- ScN (scandium(III) nitride), film, in (001) orientation,, roughly 11 angstroms thick: LDA vacuum work function 4.02 eV
- TiCrSe2 (space group P-3m1), (11-20) surface, 7.1 Å film: PBE vacuum work function 4.11 eV
- TiNiGeSi (space group Pmn2_1, #31), (1 0 0) facet, 7.6 Å thick: LDA vacuum work function 4.53 eV
- TiMoAl4 (space group C2/m, #12), (0 0 1) facet, 6.0 Å thick: PBEsol vacuum work function 4.24 eV
- Hf3TiC2N2 (space group P4mm), (110) surface, 4.5 Å film: r²SCAN vacuum work function 2.56 eV
- Ag2InSn (space group P2_1/m, #11), (0 1 0) facet, 4.9 Å thick: PBEsol vacuum work function 4.31 eV
- Al2Cu (space group P-3m1, #164), (10-10) facet, 12.5 Å thick: PBEsol vacuum work function 4.15 eV
- Td-tantalum iridium tetratelluride, nanosheet, 1 monolayer: PBE+D3(BJ) (remark: doubtful) vacuum work function 4.35 eV
- L11 NiCu (space group R-3m), (10-10) surface, 5.7 Å film: PBEsol vacuum work function 4.92 eV
- B2 MgY, (1 1 0) facet, 10.8 Å thick: LDA vacuum work function 3.92 eV
- Co2ZrSi2 (space group I4/mmm, #139), (1 0 0) facet, 7.4 Å thick: revPBE vacuum work function 4.16 eV
- MoSiC2 (space group P3m1, #156), (11-20) facet, 7.7 Å thick: PBEsol vacuum work function 4.65 eV
- Nb2W3Mo2 (space group C2/m, #12), (0 0 1) facet, 14.0 Å thick: LDA vacuum work function 4.32 eV
- A-type cerous oxide, (0001) facet, 11.9 Å thick: PBEsol vacuum work function 2.62 eV [experiment: Ce2O3 (phase not stated): work function 3.21 eV (1700 K, effective work function, thermionic emission)]
- BaSrCuO3 (space group Imm2), (010) surface, 6.0 Å film: PBEsol vacuum work function 3.26 eV
- SbGaSe2Te (space group R3m, #160), nanosheet, 2-layer slab: PBEsol+D3(BJ) (remark: doubtful) vacuum work function 4.24 eV
- HfTiSe2Te2 (space group Pm), sheet, 2 layers: r²SCAN+rVV10 (remark: doubtful) vacuum work function 5.05 eV
- FeI2 (iron diiodide) (space group P-3m1, #164), nanosheet, 1 monolayer: r²SCAN+rVV10 (remark: not the ground state) vacuum work function 5.00 eV
- Ni2GeSi (space group Pmc2_1, #26), (0 1 0) facet, 11.2 Å thick: PBEsol vacuum work function 4.47 eV
- TaSnSe4 (space group P2/m), sheet, 1 layer: optB86b-vdW vacuum work function 5.44 eV
- FeRh (iron rhodium), film, in (110) orientation,, around 11 angstroms thick, outermost iron swapped out for magnesium: PBE vacuum work function 4.18 eV
- Ba2N (dibarium nitride) (space group R-3m, #166), (11-20) facet, 5.9 Å thick: r²SCAN vacuum work function 2.09 eV
- beta-cobalt metal, (0 0 1) facet, 8.7 Å thick: PBEsol vacuum work function 4.79 eV [experiment: Co (fcc, Fm-3m): work function 5 eV]
- θ-TaN (space group P-6m2), (11-20) surface, 5.9 Å film: PBEsol vacuum work function 4.44 eV [experiment: TaN (phase not stated): work function 4.3 eV (film, approximate, gate metal)]
- YPtGa3 (space group I-4m2), (100) surface, 6.1 Å film: PBEsol vacuum work function 3.98 eV
- NbWS4 (space group Cm, #8), nanosheet, 1 monolayer: LDA vacuum work function 6.12 eV
- W2Mo (space group Fmmm, #69), (0 1 0) facet, 9.0 Å thick: PBE vacuum work function 4.77 eV
- HfZrWN3 (space group Imm2, #44), (0 1 0) facet, 6.7 Å thick: LDA vacuum work function 2.91 eV
- PdPtSTe (space group R3m, #160), nanosheet, 1 monolayer: r²SCAN+D3(BJ) (remark: doubtful) vacuum work function 5.77 eV
- CuAu-type NaBi, (1 1 0) facet, 4.9 Å thick: optB88-vdW vacuum work function 3.36 eV
- WMo2 (space group Fmmm, #69), (1 0 0) facet, 4.7 Å thick: r²SCAN vacuum work function 3.99 eV
- rutile vanadium(IV) oxide (space group P4_2/mnm, #136), (0 0 1) facet, 5.7 Å thick: r²SCAN vacuum work function 5.18 eV [experiment: VO2 (P21/c): work function 4.81 eV]